crystal	case	method	remark	result
reaction Si3H8* → SiH3SiH2* + SiH3* on Si-terminated MnP-type RhSi(011) (axes b < a < c) precovered with 4.4 CH2CHCH2 per nm²	1.58 nm² surface supercell	harmonic transition-state theory on rev-vdW-DF2	this method missed its lab check on clean surfaces' barriers; the layer rearranges into a higher form than its reference, and a lower one may exist; no saddle, and the path may rise further	common logarithm of the rate constant of the back reaction in s⁻¹ per site, at 300 °C and unit coverages -17.6
elementary step Pt(CH3)2(CO)2* + * → Pt(CH3)(CO)2* + CH3* on Pt(111)	-	harmonic transition-state theory on rev-vdW-DF2	this method missed its lab check on barriers; a ligand is bound by another atom than usual	common logarithm of the rate constant of the back reaction in s⁻¹ per site, at 300 °C and unit coverages 3.7
the reaction SiH3CH3* → CH3* + SiH3* on Si-terminated C54-TiSi2(111) precovered with 3.7 N(CH3)2 per nm²	1.36 nm² cell	harmonic transition-state theory on RPBE//rev-vdW-DF2	the layer rearranges into a higher form than its reference, and a lower one may exist	common logarithm of the rate constant of the back reaction in s⁻¹ per site, at 300 °C and unit coverages 2.0; log10(sr) at 300 °C, with sr the reactive sticking coefficient without blocking by the layer -26.7
the reaction CCCC(CF)O* → CCCC(C)O* + F* on Al/Cu-terminated θ-CuAl2(101)	-	harmonic transition-state theory on RPBE//rev-vdW-DF2	a lower minimum than the products' lies just after the saddle; the barrier may be far too high, as the top wasn't joined to the reactant; no saddle, as the path falls straight to the products	common logarithm of the rate constant of the back reaction in s⁻¹ per site, at 300 °C and unit coverages -9.6
the reaction Ru(C2H5)Cp(CO)2* + O* → Ru(C2H4)Cp(CO)2* + OH* on Ru(10-11)	-	harmonic transition-state theory on rev-vdW-DF2	this method missed its lab check on barriers; a ligand is bound by another atom than usual; an adsorbate's ring lies on the surface, and has nearly left its metal; the barrier may be far too high, as the path may not begin at the reactant's lowest pose; only an estimate, as no saddle converged; further bonds break past the saddle	common logarithm of the rate constant of the back reaction in s⁻¹ per site, at 300 °C and unit coverages -7.0
reaction Si2H6* → 2 SiH3* on Si-terminated IrSi(011) (axes b < a < c) precovered with 7.6 Si per nm²	1.57 nm² surface supercell	harmonic transition-state theory on RPBE//rev-vdW-DF2	-	common logarithm of the rate constant of the back reaction in s⁻¹ per site, at 300 °C and unit coverages -3.1; log10 of the reaction probability per incident gas molecule at 300 °C -12.4
reaction Ru(Cp)* → Ru(cyclo[CCHCHCHCH])* + H* on Al/Ru-terminated RuAl(110)	-	harmonic transition-state theory on r2SCAN+rVV10//rev-vdW-DF2	the same calculation in rev-vdW-DF2 missed its lab check on barriers; an adsorbate's ring lies on the surface, and has nearly left its metal; the slab's lower magnetic state isn't used	common logarithm of the rate constant of the back reaction in s⁻¹ per site, at 300 °C and unit coverages 3.5
the reaction CH3CH2I* → C2H5* + I* on Mo(110) precovered with 5.3 I per nm²	1.12 nm² cell	harmonic transition-state theory on rev-vdW-DF2	this method missed its lab check on clean surfaces' barriers; the layer rearranges into a higher form than its reference, and a lower one may exist	common logarithm of the rate constant of the back reaction in s⁻¹ per site, at 300 °C and unit coverages -0.1
the reaction Rh(hfac)(CO)2* → Rh(CO)2* + hfac* on Rh(111) precovered with 2.5 I per nm²	1.57 nm² cell, hfac: hexafluoroacetylacetonate	harmonic transition-state theory on RPBE//rev-vdW-DF2	a ligand is bound by another atom than usual; the barrier may be too high, as the path starts above the reactants' lowest state	common logarithm of the rate constant of the back reaction in s⁻¹ per site, at 300 °C and unit coverages 5.2
the reaction SiHCl3* → SiHCl2* + Cl* on Si-terminated tetragonal MoSi2(112) precovered with 4.0 N(CH3)2 per nm²	1.24 nm² cell	harmonic transition-state theory on RPBE//rev-vdW-DF2	the barrier may be too low, as DFT didn't follow the whole path	common logarithm of the rate constant of the back reaction in s⁻¹ per site, at 300 °C and unit coverages 11.2; log10(sr) at 300 °C, with sr the reactive sticking coefficient without blocking by the layer -16.5
elementary step Al(CH3)3* → Al(CH3)2* + CH3* on CoAl(110) (Al/Co termination) precovered with 6.6 CH3 per nm²	0.91 nm² surface supercell	harmonic transition-state theory on rev-vdW-DF2	this method missed its lab check on clean surfaces' barriers; the layer rearranges into a higher form than its reference, and a lower one may exist; an adsorbed state may be short-lived; only an estimate, as no saddle converged; DFT didn't follow the whole path	common logarithm of the rate constant of the back reaction in s⁻¹ per site, at 300 °C and unit coverages -2.9
Cl abstraction from adsorbed SiCl3N(C(CH3)(NCH3))(CH3), giving SiCl2N(C(CH3)(NCH3))(CH3)* and Cl*, on Ni/Si-terminated NiSi(010) (axes b < a < c)	-	harmonic transition-state theory on rev-vdW-DF2	this method missed its lab check on barriers; the saddle is mainly another motion than the bond's breaking	common logarithm of the rate constant of the back reaction in s⁻¹ per site, at 300 °C and unit coverages -3.0; log10 of the reaction probability per incident gas molecule at 300 °C 0.0
dissociation of adsorbed SiCl2CH2CHCH2 into adsorbed SiClCH2CHCH2 and Cl on the Co/Si-terminated CoSi2(110) surface	-	harmonic transition-state theory on RPBE//rev-vdW-DF2	the surface itself rearranges	common logarithm of the rate constant of the back reaction in s⁻¹ per site, at 300 °C and unit coverages 12.4
reaction Hf(N(CH3)2)3(Cp)* → Hf(cyclo[CCHCHCHCH])(N(CH3)2)3* + H* on Si-terminated HfSi(210) (axes b < c < a)	-	harmonic transition-state theory on rev-vdW-DF2	this method missed its lab check on barriers; an adsorbate's ring lies on the surface, and has nearly left its metal	common logarithm of the rate constant of the back reaction in s⁻¹ per site, at 300 °C and unit coverages -3.1
the reaction Ta(CH3O)5(NH2)* → Ta(CH3O)4(NH2)* + CH3O* on N-terminated ε-TaN(10-11)	-	harmonic transition-state theory on r2SCAN+rVV10//rev-vdW-DF2	the same calculation in rev-vdW-DF2 missed its lab check on barriers; a bond is so stretched that an adsorbate may be little more than its pieces; an earlier saddle may be higher; no saddle was found on the path	common logarithm of the rate constant of the back reaction in s⁻¹ per site, at 300 °C and unit coverages -7.1
AlH(CH3)2* dissociation to AlH(CH3)* and CH3* on the Al-terminated Al3Ti(110) surface at a precoverage of 15.0 F nm⁻²	1.4 nm² surface supercell	harmonic transition-state theory on rev-vdW-DF2	this method missed its lab check on clean surfaces' barriers; the surface itself rearranges; the layer rearranges into a lower form than its reference; the layer has a lower arrangement that the search missed; the barrier may be too high, as the path starts above the reactants' lowest state; the saddle has no imaginary mode on a rigid slab; the layer rearranges into a higher form than its reference, and a lower one may exist; may include a further rebuilding of the surface; the saddle is mainly another motion than the bond's breaking	common logarithm of the rate constant of the back reaction in s⁻¹ per site, at 300 °C and unit coverages -13.7
SiH3CH3* dissociation to CH3* and SiH3* on the Si-terminated Mo3Si(110) surface at a precoverage of 5.9 I nm⁻²	1.35 nm² surface supercell	harmonic transition-state theory on optB88-vdW//rev-vdW-DF2	the same calculation in rev-vdW-DF2 missed its lab check on clean surfaces' barriers; an adsorbed state may be short-lived; the layer rearranges into a higher form than its reference, and a lower one may exist	common logarithm of the rate constant of the back reaction in s⁻¹ per site, at 300 °C and unit coverages 10.0
reaction Si3H8* → SiH3SiH2SiH2* + H* on Ni-terminated δ-Ni2Si(100) (axes b < a < c) precovered with 2.9 PF3 per nm²	1.05 nm² surface supercell	harmonic transition-state theory on r2SCAN+rVV10//rev-vdW-DF2	the same calculation in rev-vdW-DF2 missed its lab check on clean surfaces' barriers; the layer rearranges into a higher form than its reference, and a lower one may exist; an adsorbate has partly split	common logarithm of the rate constant of the back reaction in s⁻¹ per site, at 300 °C and unit coverages 10.4
reaction IrO(Cp)* → Ir(Cp)* + O* on Ir(100)	-	harmonic transition-state theory on r2SCAN+rVV10//rev-vdW-DF2	the same calculation in rev-vdW-DF2 missed its lab check on barriers	common logarithm of the rate constant of the back reaction in s⁻¹ per site, at 300 °C and unit coverages 3.9
the reaction Mo(C6H6)2* → Mo(C6H6)* + C6H6* on Mo/N-terminated β-Mo2N(001)	-	harmonic transition-state theory on RPBE//rev-vdW-DF2	the path may rise further; a lower path, on which other bonds change too, may exist; only an estimate, as no saddle converged	common logarithm of the rate constant of the back reaction in s⁻¹ per site, at 300 °C and unit coverages -17.1; log10 of the reaction probability per incident gas molecule at 300 °C -17.2
Si3H8* → SiH3SiH2SiH2* + H* on Si-terminated PtSi(011) (b < a < c) with 15.8 Si nm⁻² preadsorbed	1.58 nm² surface supercell	harmonic transition-state theory on r2SCAN+rVV10//rev-vdW-DF2	the same calculation in rev-vdW-DF2 missed its lab check on clean surfaces' barriers; the surface itself rearranges; the layer rearranges into a lower form than its reference; an adsorbed state may be short-lived; the search may have missed a lower arrangement of the layer	common logarithm of the rate constant of the back reaction in s⁻¹ per site, at 300 °C and unit coverages -5.3
SiHCl3(ads) → SiHCl2(ads) + Cl(ads) on Si-terminated TaSi2(10-12), CH3-precovered at 7.9 nm⁻²	1.53 nm² surface supercell	harmonic transition-state theory on RPBE//rev-vdW-DF2	the surface itself rearranges; the layer rearranges into a higher form than its reference, and a lower one may exist; an adsorbed state may be short-lived; the layer has a lower arrangement that the search missed; the barrier may be too high, as the path starts above the reactants' lowest state; the barrier may be too low, as DFT didn't follow the whole path	common logarithm of the rate constant of the back reaction in s⁻¹ per site, at 300 °C and unit coverages 5.4
the reaction Ni(tmeda)(C2H5)Cl* + H* → Ni(tmeda)Cl* + C2H6* on Al-terminated Ni2Al3(10-11)	tmeda: tetramethylethylenediamine	harmonic transition-state theory on rev-vdW-DF2	this method missed its lab check on barriers	common logarithm of the rate constant of the back reaction in s⁻¹ per site, at 300 °C and unit coverages -10.2
AlH(CH3)2Cl_ads → AlH(CH3)2_ads + Cl_ads on aluminum-terminated NiAl(100)	-	harmonic transition-state theory on optB88-vdW//rev-vdW-DF2	the same calculation in rev-vdW-DF2 missed its lab check on barriers	common logarithm of the rate constant of the back reaction in s⁻¹ per site, at 300 °C and unit coverages 8.5
dissociation Si3H8* → SiH3SiH2SiH2* + H* on the mixed Ru/Si-terminated RuSi(110) surface (CsCl structure) precovered with 6.2 CO per nm²	0.97 nm² surface supercell	harmonic transition-state theory on optB88-vdW//rev-vdW-DF2	the same calculation in rev-vdW-DF2 missed its lab check on clean surfaces' barriers	common logarithm of the rate constant of the back reaction in s⁻¹ per site, at 300 °C and unit coverages 4.4; log10(sr) at 300 °C, with sr the reactive sticking coefficient without blocking by the layer -0.8